Relaxed structures from a DFT study of these cases:
- bulk polar (Pca21) Hf0.5Zr0.5O2; ordered alloy, stress-free
- bulk bcc Mo; stress-free
- a shorted capacitor of polar (Pca21) Hf0.5Zr0.5O2 (001) between Mo(110) electrodes; 8 cation planes thick, ordered alloy, bcc Mo strained to fit the film, abrupt single-domain model

They can include metastable forms, forms that only their symmetry keeps from distorting, and reference structures, such as a clean host or a free molecule. Many lattices were held, and may come from another functional. Learned potentials proposed many of the starting structures, and made any amorphous part.

A periodic stack of film and electrode (1 H, 24 Hf, 55 Mo, 96 O and 24 Zr atoms), relaxed in r2SCAN+rVV10 with its third lattice vector free:
200
Lattice="5.2453 0 0 0.0046 15.1053 0 1.4029 2.6256 31.662" pbc="T T T"
O 0.959 1.513 0.507
O 3.432 6.026 0.593
O 3.425 11.052 0.665
O 0.79 11.639 0.741
O 3.699 1.091 0.897
O 0.902 6.551 0.896
O 1.459 3.916 0.953
O 4.065 8.622 1.128
O 4.103 3.695 1.22
O 1.419 9.091 1.16
O 4.051 13.65 1.171
O 1.418 14.116 1.176
Hf 0.175 2.408 2.207
Zr 2.616 5.018 2.326
Hf 0.251 7.84 2.439
Zr 2.841 10.075 2.443
Hf 0.205 12.704 2.449
Zr 2.843 15.005 2.485
H 5.188 5.337 2.766
O 1.918 1.635 3.1
O 4.565 6.02 3.087
O 1.923 6.689 3.242
O 4.59 11.018 3.207
O 1.966 11.752 3.179
O 4.534 1.002 3.32
O 0.914 3.99 3.488
O 3.905 8.623 3.704
O 1.278 9.104 3.732
O 3.887 13.676 3.734
O 1.228 14.088 3.736
O 3.549 3.848 3.763
Zr 2.421 2.577 4.936
Hf 5.012 4.901 5.035
Zr 2.448 7.658 5.031
Hf 5.077 10.004 5.019
Zr 2.456 12.694 5.023
Hf 5.076 15.02 5.042
O 3.287 0.895 5.693
O 0.677 1.613 5.72
O 3.339 5.968 5.714
O 0.668 6.639 5.69
O 3.32 10.973 5.695
O 0.698 11.689 5.732
O 1.362 3.993 6.17
O 4.002 3.549 6.253
O 4.019 8.635 6.264
O 1.366 9.018 6.266
O 4.017 13.649 6.279
O 1.376 14.051 6.282
Hf 5.401 2.601 7.525
Zr 2.765 4.953 7.521
Hf 5.393 7.636 7.52
Zr 2.776 9.998 7.546
Hf 5.408 12.693 7.552
Zr 2.778 15.039 7.555
O 4.559 0.9 8.213
O 1.923 1.657 8.195
O 4.536 5.937 8.213
O 1.915 6.68 8.188
O 1.914 11.705 8.245
O 4.542 10.992 8.252
O 3.843 3.58 8.778
O 1.199 3.998 8.756
O 3.842 8.619 8.794
O 1.201 9.016 8.789
O 3.854 13.65 8.805
O 1.209 14.057 8.809
Hf 5.046 4.944 10.047
Zr 2.428 2.611 10.062
Zr 2.431 7.628 10.062
Hf 5.07 9.974 10.055
Zr 2.452 12.684 10.089
Hf 5.061 15.019 10.073
O 0.64 1.649 10.701
O 3.276 5.903 10.695
O 0.638 6.677 10.71
O 3.27 15.965 10.676
O 3.332 10.968 10.783
O 0.687 11.66 10.807
O 3.989 3.573 11.312
O 1.343 4.005 11.303
O 4.016 8.62 11.329
O 1.368 9.02 11.331
O 4.016 13.636 11.335
O 1.367 14.052 11.324
Hf 5.4 2.635 12.574
Zr 2.775 4.946 12.593
Hf 5.401 7.637 12.58
Zr 2.783 9.971 12.591
Hf 5.427 12.69 12.601
Zr 2.783 15.066 12.589
O 1.956 1.717 13.138
O 4.612 15.963 13.148
O 4.568 5.911 13.192
O 1.947 6.729 13.161
O 1.944 11.702 13.27
O 4.489 11.056 13.498
O 3.861 3.55 13.843
O 1.21 4.023 13.847
O 3.912 13.656 13.848
O 1.261 14.049 13.833
O 3.867 8.623 13.866
O 1.224 9.04 13.884
Zr 2.379 2.647 15.118
Hf 5.003 4.94 15.106
Zr 2.389 7.56 15.108
Zr 2.561 12.679 15.089
Hf 5.052 15.061 15.06
Hf 5.067 9.901 15.155
O 3.209 15.944 15.511
O 5.831 1.697 15.576
O 3.174 5.808 15.575
O 5.811 6.705 15.674
O 1.014 11.49 15.795
O 3.784 11.22 16.338
O 1.354 13.961 16.26
O 3.902 3.53 16.403
O 1.194 4.053 16.417
O 3.885 8.606 16.37
O 3.993 13.742 16.444
O 1.304 8.946 16.503
Hf 5.433 12.575 17.374
Zr 2.689 15.147 17.538
Hf 5.338 2.614 17.596
Zr 2.735 4.775 17.692
Hf 5.287 7.655 17.659
Zr 2.751 9.885 17.69
O 2.009 1.931 17.838
O 4.585 15.895 17.937
O 4.079 6.16 18.062
O 1.44 6.315 18.42
O 1.661 11.453 18.412
O 1.134 14.007 18.677
Mo 2.003 2.256 19.994
Mo 1.293 7.661 20.146
Mo 5.92 10.3 20.051
Mo 4.724 15.931 20.05
Mo 4.327 3.546 20.173
Mo 1.41 4.914 20.151
Mo 3.995 6.283 20.182
Mo 3.67 8.997 20.168
Mo 3.013 11.794 20.151
Mo 5.252 13.127 20.3
Mo 2.409 14.523 20.299
Mo 5.83 2.84 22.259
Mo 2.949 4.224 22.295
Mo 5.373 5.609 22.299
Mo 2.517 6.969 22.315
Mo 4.931 8.335 22.317
Mo 2.05 9.729 22.29
Mo 4.446 11.062 22.304
Mo 1.548 12.415 22.309
Mo 3.922 13.835 22.321
Mo 1.033 15.245 22.29
Mo 3.424 16.604 22.266
Mo 2.011 2.18 24.454
Mo 4.39 3.54 24.472
Mo 1.533 4.887 24.479
Mo 3.939 6.273 24.487
Mo 1.098 7.661 24.481
Mo 3.468 9.024 24.502
Mo 5.847 10.383 24.493
Mo 2.993 11.761 24.487
Mo 5.367 13.139 24.485
Mo 2.473 14.519 24.478
Mo 4.857 15.912 24.46
Mo 2.48 6.925 26.642
Mo 3.912 13.818 26.635
Mo 6.333 15.209 26.628
Mo 3.458 16.566 26.625
Mo 5.814 2.858 26.672
Mo 2.97 4.233 26.68
Mo 5.362 5.558 26.693
Mo 4.866 8.311 26.675
Mo 2.037 9.747 26.71
Mo 4.405 11.102 26.696
Mo 1.525 12.446 26.715
Mo 3.555 8.993 28.703
Mo 4.849 15.788 28.691
Mo 2.118 17.3 28.661
Mo 3.849 6.169 28.845
Mo 6.358 7.656 28.758
Mo 5.315 13.232 28.757
Mo 4.447 3.434 28.923
Mo 1.37 4.758 28.949
Mo 5.835 10.276 28.941
Mo 2.971 11.92 28.894
Mo 2.425 14.5 28.884
O 2.786 7.637 30.115
O 5.567 6.337 30.269
O 4.815 11.831 30.268
O 2.134 16.065 30.393
O 2.05 10.966 30.515
O 4.716 16.974 30.465
Zr 3.88 10.305 31.531
Hf 6.497 17.596 31.497
Zr 4.106 5.164 31.566
Hf 6.54 7.678 31.637
Hf 6.492 12.671 31.559
Zr 3.845 15.335 31.568
